Compound	System	Functional	Remark	Result
glassy In2O3	In atom (bonded to 6 O at 2.07 to 2.27 Å), melt-quench model no. 3, without defects	r²SCAN with semicore states	such values missed their lab check, which had only other elements; a learned potential made the glass	nuclear quadrupole interaction constant C_Q(¹¹⁵In) -150 MHz
a-InGaZnO4 obtained at a quenching rate of 270 K ps⁻¹	In atom (with a share of the trapped electrons; neighbours O at 2.06, 2.15 and 2.63 Å; nearest metal In at 2.83 Å; 3.51 Å from the defect) at an O vacancy holding one H (charge -1; as H on metal; the missing O was bonded to 2 In, 1 Ga and 1 Zn; nearest metals Ga at 1.8 Å, Zn at 1.9 Å, In at 2.3 Å, In at 3.5 Å and In at 3.6 Å)	HSE06 on r²SCAN geometries	such values missed their lab check, which had only other elements; a learned potential made the glass; metals trap two of the electrons, and in HSE06 such forms are almost never as stable as charge +1; includes a lasting rearrangement of the glass	nuclear quadrupole interaction constant C_Q(¹¹⁵In) 455 MHz; ηQ 0.74
amorphous In-Ga-Zn-O (In:Ga:Zn = 2:1:1)	In atom (bonded to 4 O; to 5 O without the defect; 2.65 Å from the defect) at an O vacancy holding two H (charge 0; as two H on metals; the missing O was bonded to 4 In; nearest metals In at 1.9 Å, In at 2.4 Å, In at 2.6 Å, In at 3.5 Å and In at 3.6 Å)	HSE06 on r²SCAN geometries	such values missed their lab check, which had only other elements; a learned potential made the glass; includes a lasting rearrangement of the glass	nuclear quadrupole interaction constant C_Q(¹¹⁵In) -240 MHz
amorphous indium zinc oxide with an atomic In:Zn ratio of 5:1	In atom (bonded to 6 O; to 5 O without the defect; 3.80 Å from the defect) at an O vacancy holding two H (charge 0; as two H on metals; the missing O was bonded to 3 In; nearest metals In at 2.0 Å, In at 2.1 Å, In at 2.3 Å, In at 2.8 Å and In at 3.3 Å)	r2SCAN	such values missed their lab check, which had only other elements; a learned potential made the glass	nuclear quadrupole interaction constant C_Q(¹¹⁵In) 255 MHz; ηQ 0.04